Computed values

PBEsol on HSE06 geometries gives the Si(C)–Si(C) pair in 4H-SiC in P63mc, #186 (4H polytype, charge +1, spin 1/2, on the hexagonal site of C and the hexagonal site of C, about Cs symmetry, nucleus: Si with 2 C at 1.81 Å and 2 Si at 2.17 Å, 2.17 Å from the atom with the most spin) (remark: the isotropic part lacks core polarization) an isotropic ²⁹Si hyperfine parameter A_iso of -16.9 MHz and a ²⁹Si anisotropic hyperfine parameter b (with A∥ = a + 2b) of -20.6 MHz.